Calculated properties

BiPb2Te4 (R-3m); r2SCAN+rVV10; theoretical bandgap 0.0 eV
CsHf2N3 (P63/mmc); hybrid DFT (HSE06); theoretical bandgap 2.1 eV
TiHfLi4O6 (C2/c); hybrid DFT (HSE06); theoretical bandgap 5.1 eV
MgFrSb (Pnma); hybrid DFT (HSE06); theoretical bandgap 1.5 eV